Calculated properties

alpha-Zr (P63/mmc), +2.4% uniaxial strain along [11-20]
functional: GGA-PBEsol
electronic mean free path at T = 300 K: 2.637 nm

fcc hafnium
functional: GGA-PBEsol
electronic mean free path at T = 300 K: 2.366 nm

epsilon-titanium dihydride (I4/mmm)
functional: GGA-PBEsol
electronic mean free path at T = 300 K: 7.275 nm

LaIn<sub>3</sub> (Pm-3m)
functional: r²SCAN
electronic mean free path at T = 300 K: 7.721 nm

B2 MgY (Pm-3m)
functional: GGA-PBEsol
electronic mean free path at T = 300 K: 2.668 nm

rock-salt LaS (Fm-3m)
functional: r²SCAN
electronic mean free path at T = 300 K: 6.527 nm

L12 ScGa<sub>3</sub> (Pm-3m)
functional: r²SCAN
electronic mean free path at T = 300 K: 8.067 nm

AlB2-type niobium diboride
functional: GGA-PBEsol
electronic mean free path at T = 300 K: 7.686 nm

BaZn (Pm-3m)
functional: GGA-PBEsol
electronic mean free path at T = 300 K: 5.580 nm

rock-salt SnAs (Fm-3m), at 1.5 GPa
functional: GGA-PBEsol
electronic mean free path at T = 300 K: 13.88 nm

platinum
functional: r²SCAN
electronic mean free path at T = 300 K: 5.059 nm

yttrium hexaboride (Pm-3m), at 5 GPa
functional: GGA-PBEsol
remark: doubtful
electronic mean free path at T = 300 K: 3.369 nm

AlB2-type tantalum diboride (P6/mmm)
functional: GGA-PBEsol
electronic mean free path at T = 300 K: 6.642 nm

fluorite-type PtSn2 (Fm-3m)
functional: GGA-PBEsol
electronic mean free path at T = 300 K: 13.50 nm

Pt<sub>7</sub>Cu (Fm-3m)
functional: r²SCAN
electronic mean free path at T = 300 K: 6.600 nm